Calculated properties

1. AsGa2P (100) surface [C2/m], 6.6 Å thick film: HSE06@PBE ionization potential (IP) 5.8 eV
2. GaN5Sr6 [P63/mcm], neutral Ga self-interstitial, simulation box of 24 atoms: PBEsol maximum host-atom displacement Δr_max 2.423 angstrom
3. O8SiSnZr2 [I-4m2]: SevenNet-0 (machine-learned potential) incompressibility 183 GPa
4. F6K2Rh (10-10) surface [P-3m1], 9.9 Å thick film: PBEsol DOS near EF (about ±0.2 eV) 0.816 states/eV per atom, near-EF spin polarization -98.00 %, maximum local spin moment 0.524 μ_B
5. CoNi4 [C2/m], (001) surface, 10.5 Å film: WC DOS near EF (about ±0.2 eV) 1.494 states/eV per atom, near-EF spin polarization -76.70 %, maximum local spin moment 1.695 μ_B
6. GaInTe2 [R-3m]: PBE (remark: doubtful: it includes the strain energy of another functional's geometry) heat of formation -0.2 eV/atom
7. Ge7Si5 [R3], substitutional N on the Ge site (next to 3 Ge and 1 Si), x_N = 14.3%: r²SCAN unit-cell parameter a 6.591 angstrom, c lattice constant 18.71 angstrom, average distance from the dopant site to its 4 nearest neighbors 2.069 angstrom, ΔV_atom/V_atom -9.266 %
8. AlBN2, (11-20)-cut slab, roughly 7 Å in thickness, a {110} face of the cubic parent, outermost aluminum substituted with antimony: HSE03 calculated Eg 3.0 eV
9. MgZn5O6 [P3m1], Al substituting for Zn (site 1 of 5), 1 in 15: PBE unit-cell parameter a 3.288 angstrom, c lattice constant 15.82 angstrom, average distance from the dopant site to its 4 nearest neighbors 1.817 angstrom, ΔV_atom/V_atom -0.204 %
10. ZnSnO3 [C2/m], (100) surface, 19.0 Å film: PBE CBM depth below vacuum 5.6 eV
11. C2K2Pt (11-20) surface [P-3m1], 5.2 Å thick film: HSE06@PBE ionization potential (IP) 2.0 eV
12. CuZnAl4 [I422], (100) surface, 6.1 Å film: PBE+D3(BJ) DOS near EF (about ±0.2 eV) 0.256 states/eV per atom